Calculated properties

| Crystal | Symmetry | Method | Volume [A^3/atom] |
|---|---|---|---|
| CoMn | Pm-3m | PBEsol | 11.1 |
| TiVSi4 | F222 | r2SCAN+rVV10 | 13.2 |
| CoWMo2Si8 | Immm | r2SCAN | 13.0 |
| PbSnO2 | P4/nmm | LDA | 17.8 |